Computed values

| Formula | Symmetry | System | Functional | Remark | Result |
|---|---|---|---|---|---|
| amorphous oxide of Ga and Zn in the atomic ratio 1:1 | - | O atom (bonded to 1 Ga and 2 Zn at 1.81 to 1.93 Å), defect-free, quenched sample 4 | r2SCAN meta-GGA | such values missed their lab check; a learned potential made the glass | quadrupole coupling C_Q of ¹⁷O 5.00 MHz; field-gradient asymmetry η 0.53 |
| clean (110) facet of NiAl | - | ordered monolayer of the alkyne C8H6 (R-C≡CH → RCC* + ½ H2, R = phenyl) | r²SCAN+rVV10 on rev-vdW-DF2 geometries | this kind of calculation missed its lab check | packing density with the lowest energy per molecule (out of 3.46 and 4.33) 3.46 molecules/nm² |
| zinc-blende InP | F-43m | nitrogen-vacancy pair (N_{P}–Va_{In}), charge -2, spin 1/2, about Cs symmetry, nucleus: P with 4 In at 2.56 to 2.58 Å, 4.06 Å from the atom with the most spin, mean of 2 alike | DD-PBE0 on HSE06 geometries | the isotropic part lacks core polarization | isotropic ³¹P hyperfine coupling a 31.3 MHz; axial ³¹P hyperfine coupling b (A∥ = a + 2b) 15.9 MHz |
| Sn on Ta's site in amorphous Ni50Ta50 | - | mean over sites | r2SCAN meta-GGA | this method missed its lab check; a learned potential made the glass; only 2 sites gave a value; sites were chosen for an easy hop of the host's atom | activation energy of the vacancy hop relative to Ta's own (barrier difference less binding) -0.49 eV |
| ZnInGaO4 | R3m | platinum-for-gallium substitution (Pt_{Ga}), ordered model, neutral, 1 unpaired electron, 1e20 defects/cm³ | PBEsol (partly with r²SCAN force constants) + T-matrix and Boltzmann transport | the same calculation in r2SCAN missed its lab check; leaves out scattering by the defect's spin or reorientation; the real, disordered material conducts heat much less well | mean phonon-defect scattering rate from the mass change alone (0.5 THz) 0.022 ns⁻¹; mean phonon-defect scattering rate from the mass change alone (1 THz) 0.40 ns⁻¹; mean phonon-defect scattering rate from the mass change alone (1.5 THz) 2.8 ns⁻¹; mean phonon-defect scattering rate from the mass change alone (2 THz) 11 ns⁻¹; mean phonon-defect scattering rate from the mass change alone (3 THz) 29 ns⁻¹; mean phonon-defect scattering rate from the mass change alone (4 THz) 36 ns⁻¹ |
| amorphous SiO2 with 1.4 free OH per nm² | - | ligand transfer O* + BBr3 → O-BBr2* + Br*, which hands Br to a top Si atom (originally bonded to 4 O), 1.45 nm² cell | ωB97M-V//r²SCAN+rVV10 with a CCSD(T) cluster correction | not checked against measurements; one patch of a glass that a learned potential made; the site is in a strained three-membered ring; the surface is metastable, as it has a lower form | activation barrier (from the adsorbed state) 0.39 eV; transition-state energy (relative to the separated reactants) -0.18 eV; reverse barrier 1.76 eV; overall barrier (largest rise from any state to a later one) 0.39 eV |
| Ti | P63/mmc | Cl_{i} diffusion, in the fastest direction, within the (001) plane | r²SCAN+rVV10 + harmonic transition-state theory on rescaled r²SCAN geometries and vibrations | not checked against measurements | log10 of the diffusivity in m²/s (100 °C) -23.3; log10 of the diffusivity in m²/s (400 °C) -15.8; log10 of the diffusivity in m²/s (800 °C) -12.3; activation energy of diffusion (Arrhenius slope at 400 °C) 1.25 eV; log10 of the diffusion prefactor D0 in m²/s (400 °C) -6.4 |
| reaction Ni(CO)4* → Ni(CO)3* + CO* on Ni-terminated δ-Ni2Si(100) (axes b < a < c) precovered with 13.4 Si per nm² | - | 1.05 nm² cell | harmonic transition-state theory on r²SCAN+rVV10//rev-vdW-DF2 | the same calculation in rev-vdW-DF2 missed its lab check on clean surfaces' barriers; the surface itself rearranges; may be too fast, as any rise to the separated fragments isn't counted | log10 of the forward rate constant in s⁻¹ (200 °C) 6.3; log10 of the forward rate constant in s⁻¹ (300 °C) 7.4; log10 of the forward rate constant in s⁻¹ (400 °C) 8.2 |
| uncovered (111) face of copper | - | surface Cu atom (bonded to 9 Cu, and to Sb of the adsorbate; level with the adsorbate-free surface's top heavy atom; one of 3 alike) beside reacted SbI3 (split into Sb (on Cu) and 3 × I (on Cu)), coverage 1.14 per nm² | PBEsol ΔSCF on r²SCAN+rVV10 geometries | its lab check passed, but had no case like this; other products may be lower | core-level Cu 2p3/2 binding energy (from the Fermi level, calibrated to one measured line) 932.90 eV; core-level Cu 2p3/2 binding-energy shift (relative to the substrate's own line) 0.09 eV |
| glassy In2O3 | - | O atom (bonded to 4 In at 2.14 to 2.32 Å), defect-free, quenched sample 5 | r2SCAN meta-GGA | such values missed their lab check; a learned potential made the glass | quadrupole coupling C_Q of ¹⁷O -2.51 MHz; field-gradient asymmetry η 0.63 |
| Al(CH3)2Cl* → Al(CH3)2* + Cl* on Al/Co-terminated CoAl(110) with 6.6 preadsorbed CH3 per nm² | - | 0.91 nm² cell | optB88-vdW//rev-vdW-DF2 | the same calculation in rev-vdW-DF2 missed its lab check on clean surfaces' barriers; the barrier may be too high, as the path starts above the reactants' lowest state; the saddle has no imaginary mode on a rigid slab; the layer rearranges into a higher form than its reference, and a lower one may exist; any barrier to entering the layer is left out | energy of the transition state relative to the gas-phase reactant 0.21 eV |
| amorphous In-Zn oxide (In:Zn = 2:1) | - | O atom (neighbours In at 2.03 Å (which has 4 O), In at 2.05 Å (4 O), In at 2.17 Å (6 O); 2.59 Å from the defect) at an O vacancy (charge +2; the missing O was bonded to 4 In; nearest metals In at 2.4 Å, In at 2.5 Å, In at 2.5 Å, In at 2.7 Å and Zn at 3.5 Å), 1 eV broadening, energy scale calibrated to ZnO's measured peak | r²SCAN with half a core hole | such values missed their lab check; a learned potential made the glass | onset of the O K-edge absorption (where the cross-section reaches 0.25 Mb) 530.80 eV; centroid of the O K-edge absorption (over 528 to 548 eV) 538.33 eV; peak energy of the O K-edge absorption (1st of 3 peaks) 535.4 eV; peak energy of the O K-edge absorption (2nd of 3 peaks) 540.1 eV; peak energy of the O K-edge absorption (3rd of 3 peaks) 546.1 eV |
| GaP (110) surface, no adsorbates | - | etch step *PH + HCl(g) → Cl (on 1 Ga) + *PH-H (HCl splitting its H-Cl bond; once the site has reacted with 1 HCl), 1.25 nm² cell | r²SCAN+rVV10 | not checked against measurements | activation barrier (from the adsorbed state) 0.94 eV; transition-state energy (relative to the separated reactants) 0.08 eV; reverse barrier 0.64 eV |
| P substituting for Al at the coincidence interface of Al3Sc(111) with N-terminated wurtzite AlN(000-1) | - | one solute atom per 1.16 nm², matched at 4:13 surface cells, rotated by 13.9°, AlN strained by 3.2% and 3.2% | r2SCAN meta-GGA | not checked against measurements; an idealized interface, with no sites tried inside the AlN; the fracture surfaces are metastable; the conductor would break within itself first | free-surface segregation energy from a substitutional site in bulk Al3Sc (negative if bound) (solute on the Al3Sc fracture surface) -2.04 eV |
| Nb substituting for Hf in a TiN(001)/monoclinic HfO2(010)/TiN(001) stack carrying 7.5 extra O atoms per nm² | - | 3.0 Å from the electrode's outer plane at interface 1, at a site bonded to 7 O, 9.4×10¹³ per cm² | HSE06 hybrid DFT | one site in one model; only its sign was checked against measurements | shift of the electron barrier (positive if the effective work function rises) -0.12 eV |
| cubic Y2O3 | Ia-3 | Zr on Y's site, charge 0, spin 1/2, on the Y site with 6 O at a mean 2.28 Å, about C3 symmetry, nucleus: O with 4 Y at 2.25 to 2.32 Å, 5.75 Å from the atom with the most spin, mean of 3 alike | HSE06 hybrid DFT | - | isotropic ¹⁷O hyperfine coupling a -2.20 MHz; axial ¹⁷O hyperfine coupling b (A∥ = a + 2b) -0.25 MHz; quadrupole coupling eQVzz/h of ¹⁷O -1.01 MHz; field-gradient asymmetry η 0.38; net spin on the atom (in its Voronoi cell) 0.002 electrons; net p spin on the atom (in its PAW sphere) 0.001 electrons |
| reaction ScCp3* → Sc(cyclo[CCHCHCHCH])Cp2* + H* on Al/Sc-terminated Al3Sc(111) precovered with 6.9 H per nm² | - | 2.03 nm² cell | harmonic transition-state theory on optB88-vdW//rev-vdW-DF2 | the same calculation in rev-vdW-DF2 missed its lab check on clean surfaces' barriers; the surface itself rearranges; the search may have missed a lower arrangement of the layer; only an estimate, as no saddle converged; may be too fast, as any rise to the separated fragments isn't counted | log10 of the forward rate constant in s⁻¹ (200 °C) 7.8; log10 of the forward rate constant in s⁻¹ (300 °C) 8.6; log10 of the forward rate constant in s⁻¹ (400 °C) 9.2 |
| Nb self-diffusion along the Σ5 (210)[001] symmetric tilt grain boundary in bcc Nb | - | - | r2SCAN meta-GGA | this method missed its lab check; may depend on the cell's width | activation energy including any defect formation (along [1-20]) 2.37 eV; activation energy in the easiest direction minus the bulk's -2.56 eV |
| transition state of the gas-phase reaction MoH2Cp2 + HOSiH2OSiH2OH → MoH(OSiH2OSiH2OH)Cp2 + H2 | - | singlet path; path: direct proton transfer from the second OH; second reactant: a molecular model of a pair of neighbouring silanols; surface modeled: silica | ωB97X-D3(BJ) | - | Mo-H distance (breaking bond) 2.32 Å; Mo-H Mayer bond order (breaking bond) 0.20; H-O distance (shorter breaking bond) 0.99 Å; H-O Mayer bond order (shorter breaking bond) 0.86; H-O distance (longer breaking bond) 1.76 Å; H-O Mayer bond order (longer breaking bond) 0.04 |
| surface step HfF* + H* → Hf* + HF* on a HfN(100) surface terminated by both Hf and N | - | - | harmonic transition-state theory on r²SCAN+rVV10//rev-vdW-DF2 | the same calculation in rev-vdW-DF2 missed its lab check on barriers; freeing the products takes more than this barrier; a lower minimum lies just before the saddle; only an estimate, as no saddle converged; a reactant or product has no intact minimum | log10 of the forward rate constant in s⁻¹ (200 °C, per site at unit coverages) -18.9; log10 of the forward rate constant in s⁻¹ (300 °C, per site at unit coverages) -13.4; log10 of the forward rate constant in s⁻¹ (400 °C, per site at unit coverages) -9.6 |
| amorphous oxide of Ga and Zn in the atomic ratio 5:1 | - | Ga atom (bonded to 4 O; 2.80 Å from the defect) at an O vacancy with one H 2.4 Å away (charge -1; as H on metal; the missing O was bonded to 2 Ga and 1 Zn; the metals nearest to the vacant site are Ga at 1.5 Å, Zn at 1.7 Å, Ga at 2.1 Å, Ga at 2.6 Å and Ga at 2.9 Å) | HSE06 on r²SCAN geometries | such values missed their lab check; a learned potential made the glass; metals trap two of the electrons | quadrupole coupling C_Q of ⁷¹Ga -24.0 MHz |
| individual P atom on the (111) surface of Al | - | - | r²SCAN+rVV10 | - | distance to the nearest Al atom (at the easiest hop's saddle) 2.31 Å; height above the clean surface's outermost atom (at the easiest hop's saddle) 1.53 Å; magnitude of its Hirshfeld spin moment (at the easiest hop's saddle) 0.00 μB |
| Hf | P63/mmc | dissolved Ir | r2SCAN meta-GGA | this method missed its lab check; this route is in doubt | equilibrium activation energy of diffusion as an interstitial, from its most stable site 1.88 eV |
| one O atom interacting with a free-standing 1H-WSe2 monolayer containing one V_Se on its top face | - | where it lands from above | HSE06-D3(BJ) on r²SCAN+rVV10 geometries | - | calculated gap between the filled and empty levels at Γ (in a periodic sheet of 80 atoms) 2.00 eV |